KIrTe2S6 (space group #147) | r2SCAN meta-GGA | volume: 30.3 Å3/atom